When an O_i center in platinum dialuminide (Fm-3m) (at 1 bar O2, assuming no compound formation) is calculated with RPBE on rescaled r2SCAN geometries (remark: not checked against measurements; the lowest interstitial has a host atom off its site, which may take a high barrier to reach; in the undisturbed crystal it would dissolve less, bind to vacancies more strongly and perhaps move faster; beyond the dilute limit, so only a formal value), the common logarithm of the equilibrium O-to-host atom ratio in solid solution at 100 °C is 19.9, the common logarithm of the equilibrium O-to-host atom ratio in solid solution at 400 °C is 9.6 and the common logarithm of the equilibrium O-to-host atom ratio in solid solution at 800 °C is 4.9.